First-principles data

r2SCAN predicts that CaYAg6 (C2/m) has a bare plasma frequency ωpl of 4.93 eV, an rms band velocity at the Fermi level of 6.59 ×10⁵ m/s, a ρ0λ product of 14.2 ×10⁻¹⁶ Ω m², a minimum plasma frequency of 4.55 eV, a plasma frequency along the direction where it is highest of 5.22 eV and a ρλ product along the best axis of 13.0 ×10⁻¹⁶ Ω m².
r2SCAN predicts that TmZnAl (P63/mmc, no. 194) has a bare plasma frequency ωpl of 5.00 eV, an rms band velocity at the Fermi level of 5.51 ×10⁵ m/s, a ρ0λ product of 12.1 ×10⁻¹⁶ Ω m², a minimum plasma frequency of 4.89 eV, a plasma frequency along the direction where it is highest of 5.06 eV and a ρλ product along the best axis of 11.4 ×10⁻¹⁶ Ω m².